DFT results

compound & case & theory & remark & stable charge state at the VBM of amorphous InGaZn$_4$O$_7$ [e] & most stable charge state when E$_F$ lies at the CBM of a-InGaZn$_4$O$_7$ [e] \\
\hline
N on O's site near the interface of amorphous HfO2 on amorphous InGaZn4O7 & 0.2 Å into the amorphous InGaZn4O7 from interface 2, at a site bonded to 2 Hf + 1 Zn & DFT-r2SCAN & one site in one model; shallow levels aren't counted; includes a wider rearrangement of the stack; a more oxidized form may be more stable & 5 & 3 \\